r²SCAN+rVV10 predicts that O-deficient Al-doped monoclinic HfO2 (P21/c), 6.25% of cations replaced by Al, 1.56% of O sites vacant to balance the dopant and 3.12% more vacant and uncompensated (zero stress, one Hf30Al2O61 special quasirandom structure (SQS)) has an average Born effective charge of Al of 3.38 e, an average Born effective charge of Hf of 4.98 e and an average Born effective charge of O of -2.56 e.
r²SCAN+rVV10 gives wurtzite-type Al0.67Sc0.33N containing 2.08 at.% substitutional phosphorus on an anion basis (zero stress, one Al32Sc16PN47 special quasirandom structure (SQS)) an average Born effective charge of Al perpendicular to the c axis of 2.64 e, a Z*33(Al), mean, with axis 3 along c of 2.74 e, an average Born effective charge of Sc perpendicular to the c axis of 3.01 e, a Z*33(Sc), mean, with axis 3 along c of 3.34 e, an average Born effective charge of N perpendicular to the c axis of -2.79 e and a Z*33(N), mean, with axis 3 along c of -2.94 e.